First-principles data

DFT-HSE06 predicts that Cs₂RbTaS₂Se₂ (Ccc2) has a ρ of 4.064 g/cm³, an avg. NN distance rNN of 2.740 Å, a lattice parameter along the a axis of 10.60 Å, a cell parameter along the b axis of 13.08 Å and a c-axis length of 8.890 Å. DFT-PBEsol gives LuMg2La (Fm-3m) a ρ of 5.508 g/cm³, an avg. NN distance rNN of 3.286 Å, a lattice parameter along the a axis of 7.589 Å and a Lu-site bond length averaged over the 8 nearest neighbours of 3.286 Å. DFT-PBEsol gives Hg₂Pb₃S₃Se₂ (Imm2) a ρ of 8.639 g/cm³, an avg. NN distance rNN of 2.828 Å, a lattice parameter along the a axis of 4.090 Å, a cell parameter along the b axis of 5.913 Å, a c-axis length of 20.30 Å and a Hg-site bond length averaged over the 6 nearest neighbours of 2.862 Å. DFT-r2SCAN predicts that WTi2Al3 (Amm2) has a ρ of 6.379 g/cm³, an avg. NN distance rNN of 2.749 Å, a lattice parameter along the a axis of 4.030 Å, a cell parameter along the b axis of 3.748 Å, a c-axis length of 12.43 Å and a mean first-shell distance at the Al site of 2.800 Å. r2SCAN+rVV10 predicts that FeV₂TeS₅ (Cm) has a ρ of 4.378 g/cm³, an avg. NN distance rNN of 2.330 Å, a lattice parameter along the a axis of 12.44 Å, a cell parameter along the b axis of 3.141 Å, a c-axis length of 9.669 Å and a β angle of the conventional unit cell of 116.5 degrees. DFT-PBEsol predicts that Os₃Al (Fm3̄m) has a ρ of 17.78 g/cm³, an avg. NN distance rNN of 2.627 Å, a lattice parameter along the a axis of 6.067 Å and an Os-site bond length averaged over the 8 nearest neighbours of 2.627 Å. DFT-r2SCAN gives Co3Zn2 (P4/mmm) a ρ of 8.633 g/cm³, an avg. NN distance rNN of 2.526 Å, a lattice parameter along the a axis of 2.597 Å, a c-axis length of 17.54 Å and a Zn-site bond length averaged over the 8 nearest neighbours of 2.562 Å. DFT-PBEsol gives K₂LiMnH₆ (P3̄m1) a ρ of 1.834 g/cm³, an avg. NN distance rNN of 1.921 Å, a lattice parameter along the a axis of 5.611 Å, a c-axis length of 4.854 Å and a K-site bond length averaged over the 18 nearest neighbours of 3.127 Å. DFT-PBEsol gives PtPdSi₂ (R3m) a ρ of 10.42 g/cm³, an avg. NN distance rNN of 2.532 Å, a lattice parameter along the a axis of 2.925 Å, a c-axis length of 23.09 Å and a min. NN distance for Pt of 2.508 Å. DFT-r2SCAN predicts that Pd₇Al (P1̄) has a ρ of 10.90 g/cm³, an avg. NN distance rNN of 2.708 Å, a lattice parameter along the a axis of 4.757 Å, a cell parameter along the b axis of 4.757 Å, a c-axis length of 5.520 Å and a Pd-site bond length averaged over the 12 nearest neighbours of 2.752 Å. DFT-r2SCAN predicts that La₂MnPt₃As₄ (P4̄m2) (spins alternating (110) planes) has a ρ of 10.18 g/cm³ and an avg. NN distance rNN of 2.692 Å. DFT-r2SCAN gives Cs₃Cu₂I (P4/mmm) a ρ of 4.141 g/cm³, an avg. NN distance rNN of 3.377 Å, a lattice parameter along the a axis of 4.587 Å, a c-axis length of 12.44 Å and a Cu-site bond length averaged over the 14 nearest neighbours of 4.038 Å. DFT-r2SCAN predicts that Hf₃ZrC₂ (Pm) has a ρ of 10.90 g/cm³ and an avg. NN distance rNN of 2.264 Å. r2SCAN+rVV10 predicts that Ga2B2N3As (Imm2) has a ρ of 4.827 g/cm³, an avg. NN distance rNN of 1.726 Å, a lattice parameter along the a axis of 3.071 Å, a cell parameter along the b axis of 11.73 Å, a c-axis length of 5.311 Å and a Ga-site bond length averaged over the 3 nearest neighbours of 1.846 Å. DFT-r2SCAN predicts that Ga₂SbAs (Ima2) has a ρ of 5.130 g/cm³, an avg. NN distance rNN of 2.514 Å, a lattice parameter along the a axis of 8.353 Å, a cell parameter along the b axis of 10.21 Å and a c-axis length of 10.21 Å. DFT-HSE06 gives Ga₄In₃N₇ (R3m) a ρ of 8.021 g/cm³, an avg. NN distance rNN of 2.181 Å, a lattice parameter along the a axis of 3.108 Å, a c-axis length of 53.55 Å and an In-site bond length averaged over the 6 nearest neighbours of 2.274 Å. DFT-PBEsol gives SmPtGe (Cmcm) a ρ of 11.12 g/cm³, an avg. NN distance rNN of 2.713 Å, a lattice parameter along the a axis of 4.325 Å, a cell parameter along the b axis of 7.479 Å, a c-axis length of 7.722 Å and a Pt-site bond length averaged over the 3 nearest neighbours of 2.495 Å. DFT-PBEsol predicts that half-Heusler ErNiSb (-1% biaxial strain in the (110) plane) has a ρ of 9.574 g/cm³, an avg. NN distance rNN of 2.681 Å, a min. Er–1NN distance of 2.688 Å, a maximum first-shell Er–neighbour separation r_max of 2.704 Å and a lattice strain perpendicular to the (110) planes of 0.746 %. DFT-PBEsol gives MnAuPd (I4mm) (remark: not the ground state) a ρ of 13.07 g/cm³, an avg. NN distance rNN of 2.663 Å, a lattice parameter along the a axis of 3.225 Å and a Pd-site bond length averaged over the 10 nearest neighbours of 2.753 Å. DFT-HSE06 gives K2AcBiS4 (P2/m) a ρ of 4.561 g/cm³, an avg. NN distance rNN of 2.978 Å, a lattice parameter along the a axis of 7.384 Å, a cell parameter along the b axis of 4.278 Å, a c-axis length of 7.805 Å and a β angle of the conventional unit cell of 108.4 degrees. DFT-r2SCAN gives rock-salt TiC (Fm3̄m) (-0.5% uniaxial strain along [110]) a ρ of 4.903 g/cm³, an avg. NN distance rNN of 2.162 Å, a min. C–1NN distance of 2.162 Å, a maximum first-shell C–neighbour separation r_max of 2.169 Å and a ⟨ε⊥⟩ of 0.107 %. Experimentally, unstrained TiC (Fm-3m) has a density of 4.95 g/cm³. r2SCAN+rVV10 gives InSc₃STe₅ (Cm) a ρ of 5.083 g/cm³, an avg. NN distance rNN of 2.707 Å, a lattice parameter along the a axis of 20.63 Å, a cell parameter along the b axis of 4.149 Å, a c-axis length of 7.023 Å and a β angle of the conventional unit cell of 91.97 degrees. DFT-HSE06 gives Pb₂ScBiO₆ (Fm3̄m) a ρ of 9.008 g/cm³, an avg. NN distance rNN of 2.232 Å, a lattice parameter along the a axis of 8.260 Å and a Bi-site bond length averaged over the 6 nearest neighbours of 2.058 Å. DFT-r2SCAN predicts that Ta2Nb7 (C2/m) (at 6 GPa) has a ρ of 10.69 g/cm³, an avg. NN distance rNN of 2.802 Å, a min. Nb–1NN distance of 2.789 Å, a maximum first-shell Nb–neighbour separation r_max of 3.322 Å and a volumetric change of -3.086 %.